First-principles data

Calculations on Si incorporated on the Hf sublattice in monoclinic HfO2 in P21/c, No. 14 (charge -1, spin 1/2, about C1 symmetry, nucleus: O with 3 Hf at 2.07 to 2.13 Å, 2.76 Å from the atom with the most spin) with DD-PBE0 on HSE06 geometries yield an isotropic ¹⁷O hyperfine coupling a of -45.3 MHz, an axial ¹⁷O hyperfine coupling b (A∥ = a + 2b) of -4.75 MHz, a quadrupole coupling eQVzz/h of ¹⁷O of 0.90 MHz and a net spin on the atom (in its Voronoi cell) of 0.052 electrons.

With r²SCAN on HSE06 geometries, we obtain for interstitial B in alpha-quartz SiO2 in P3221 (charge +2, spin 1/2, about C1 symmetry, nucleus: O with 2 Si at 1.59 to 1.63 Å, 2.67 Å from the atom with the most spin) (remark: this charge is never the stable one; in a test radical the isotropic part was over 25% off the all-electron value) an isotropic ¹⁷O hyperfine coupling a of -31.2 MHz and an axial ¹⁷O hyperfine coupling b (A∥ = a + 2b) of -8.58 MHz.